Computed values

Crystal; Case; Method; Remark; Result
amorphous Si₃N₄ with surface densities of 4.3 NH₂ and 4.3 NH per nm²; "reaction [C2H3O2]* + MoCl5 → Cl* + [C2H3O2]MoCl4 at a full inhibitor layer of acetic acid (bound by AcOH + NH2* → C2H3O2* + NH3; 4.3 per nm²), 1.16 nm² cell, gas at 10 Pa"; transition-state theory on r²SCAN+rVV10; "not checked against measurements; an unconfirmed saddle; its edge-sharing tetrahedra may be unusually reactive; one patch of a glass that a learned potential made; the slab has a lower form; with estimated vibrations"; "log10(A / s⁻¹) for the reaction from the adsorbed state at 400 °C 13.2; common logarithm of the forward reaction rate coefficient (per second, from the adsorbed state) at 400 °C -2.5"
clean (0001) surface of ruthenium; "reaction AlMe2(OiPr) → AlMe(OiPr)* + Me* (AlMe2(OiPr) = isopropoxodimethylaluminium) at a full inhibitor layer of acetic acid (bound by AcOH → C2H3O2* + ½ H2; 7.6 per nm²), less one molecule per cell,, 1.57 nm² cell, gas at 10 Pa"; transition-state theory on r²SCAN+rVV10; "not checked against measurements; from a constrained structure, not a true saddle; with estimated vibrations"; "log10(A / s⁻¹) for the reaction from the adsorbed state at 250 °C 13.1; common logarithm of the forward reaction rate coefficient (per second, from the adsorbed state) at 250 °C 5.2"
clean (110) surface of tungsten; "reaction Ru(tmm)(CO)3 → Ru(tmm)(CO)2* + CO* (Ru(tmm)(CO)3 = tricarbonyl(trimethylenemethane)ruthenium) at a full inhibitor layer of pyridine (bound by pyridine → C5H4N* + ½ H2; 4.7 per nm²), less one molecule per cell,, 1.48 nm² cell, gas at 10 Pa"; transition-state theory on r²SCAN+rVV10; "not checked against measurements; from a constrained structure, not a true saddle; with estimated vibrations"; "log10(A / s⁻¹) for the reaction from the adsorbed state at 250 °C 10.4; common logarithm of the forward reaction rate coefficient (per second, from the adsorbed state) at 250 °C -5.6"
Si(100)-(2×1), with one H on each dimer atom; reaction Si-H* + SiH3Cl → Si-SiH3* + HCl, 1.18 nm² cell, gas at 10 Pa; transition-state theory on r²SCAN+rVV10; "this method missed its lab check on sticking probabilities; with estimated vibrations"; "log10(A / s⁻¹) for the reaction from the adsorbed state at 250 °C 12.8; common logarithm of the forward reaction rate coefficient (per second, from the adsorbed state) at 250 °C -4.4"
methylated amorphous SiO2 (a model of SiOCH), with 2.8 Si-CH3 and 1.4 OH per nm²; "reaction [C2H3O2]* + RuCp2 → C5H5* + [C2H3O2]Ru(C5H5) (RuCp2 = bis(cyclopentadienyl)ruthenium) at a full inhibitor layer of acetic acid (bound by AcOH + OH* → C2H3O2* + H2O; 0.7 per nm²), 1.45 nm² cell, gas at 10 Pa"; transition-state theory on r²SCAN+rVV10; "not checked against measurements; a higher saddle may lie on the way; from a constrained structure, not a true saddle; one patch of a glass that a learned potential made; the slab may have a lower form; with estimated vibrations"; "log10(A / s⁻¹) for the reaction from the adsorbed state at 250 °C 12.0; common logarithm of the forward reaction rate coefficient (per second, from the adsorbed state) at 250 °C -22.0"
amorphous HfO2 with 6.7 OH per nm²; "reaction MoO2Cl2 → MoO2Cl* + Cl* at a full inhibitor layer of aniline (bound by aniline + OH* → C6H6N* + H2O; 4.2 per nm²), 1.19 nm² cell, gas at 10 Pa"; transition-state theory on r²SCAN+rVV10; "not checked against measurements; an unconfirmed saddle; one patch of a glass that a learned potential made; with estimated vibrations"; "log10(A / s⁻¹) for the reaction from the adsorbed state at 400 °C 11.7; common logarithm of the forward reaction rate coefficient (per second, from the adsorbed state) at 400 °C 2.4"
clean TiN (100) facet; "reaction Mo(PhEt)2 → Mo(PhEt)* + PhEt* (Mo(PhEt)2 = bis(ethylbenzene)molybdenum) at a full inhibitor layer of bis(dimethylamino)dimethylsilane (bound by SiMe2(NMe2)2 → SiC4H12N* + C2H6N*; 1.1 per nm²), 1.78 nm² cell, gas at 10 Pa"; transition-state theory on r²SCAN+rVV10; "not checked against measurements; from a constrained structure, not a true saddle; with estimated vibrations"; "log10(A / s⁻¹) for the reaction from the adsorbed state at 250 °C 12.8; common logarithm of the forward reaction rate coefficient (per second, from the adsorbed state) at 250 °C -29.9"
bare Mo(110); "reaction Mo(PhEt)2 → Mo(PhEt)* + PhEt* (Mo(PhEt)2 = bis(ethylbenzene)molybdenum) at a full inhibitor layer of butylphosphonic acid (bound by BuPO3H2 → PC4H10O3* + ½ H2; 5.9 per nm²), less one molecule per cell,, 1.54 nm² cell, gas at 10 Pa"; transition-state theory on r²SCAN+rVV10; "not checked against measurements; a structure isn't fully relaxed; a surface atom is drawn up, over an unknown barrier; from a constrained structure, not a true saddle; its electronic state is in doubt; the inhibitors move aside, over an unknown barrier; the reference layer relaxed to a lower form; with estimated vibrations"; "log10(A / s⁻¹) for the reaction from the adsorbed state at 250 °C 13.7; common logarithm of the forward reaction rate coefficient (per second, from the adsorbed state) at 250 °C -69.0"
amorphous Al₂O₃ with 7.2 OH/nm²; "reaction O-H* + Mo(MeCp)(CO)2(NO) → O-Mo(CO)2(NO)* + MeCpH (Mo(MeCp)(CO)2(NO) = dicarbonyl(methylcyclopentadienyl)(nitrosyl)molybdenum) at a full inhibitor layer of acetic acid (bound by AcOH + OH* → C2H3O2* + H2O; 5.4 per nm²), less one molecule per cell,, 1.11 nm² cell, gas at 10 Pa"; transition-state theory on r²SCAN+rVV10; "not checked against measurements; a higher saddle may lie on the way; an unconfirmed saddle; one patch of a glass that a learned potential made; the reference layer relaxed to a lower form; the slab has a lower form; with estimated vibrations"; "log10(A / s⁻¹) for the reaction from the adsorbed state at 250 °C 11.7; common logarithm of the forward reaction rate coefficient (per second, from the adsorbed state) at 250 °C -14.5"
amorphous InGaZnO₄ with 6.9 OH/nm²; "reaction O-H* + HfCl4 → O-HfCl3* + HCl at a full inhibitor layer of aniline (bound by aniline + OH* → C6H6N* + H2O; 4.3 per nm²), 1.16 nm² cell, gas at 10 Pa"; transition-state theory on r²SCAN+rVV10; "not checked against measurements; from a constrained structure, not a true saddle; one patch of a glass that a learned potential made; the slab has a lower form; the top may be a constrained point on the way into the layer; with estimated vibrations"; "log10(A / s⁻¹) for the reaction from the adsorbed state at 250 °C 10.6; common logarithm of the forward reaction rate coefficient (per second, from the adsorbed state) at 250 °C -2.8"
clean (111) surface of copper; "reaction Hf(NMe2)4 → Hf(NMe2)3* + NMe2* (Hf(NMe2)4 = tetrakis(dimethylamido)hafnium) at a full inhibitor layer of 3-hexyne (bound by hexyne → C6H9* + ½ H2; 2.7 per nm²), 1.48 nm² cell, gas at 10 Pa"; transition-state theory on r²SCAN+rVV10; "not checked against measurements; an unconfirmed saddle; with estimated vibrations"; "log10(A / s⁻¹) for the reaction from the adsorbed state at 250 °C 9.9; common logarithm of the forward reaction rate coefficient (per second, from the adsorbed state) at 250 °C -9.7"